First-principles data

formula; case; theory; mean distance from P to 4 C neighbours (for the defect's P) [Å]; mean distance from Be to 3 C neighbours (for the defect's Be) [Å]
4H-silicon carbide; defect pair of Be incorporated on the Si sublattice and P incorporated on the Si sublattice, 4H structure, charge state 0, defect point group C1; HSE06 at r²SCAN's lattice; 1.817; 1.832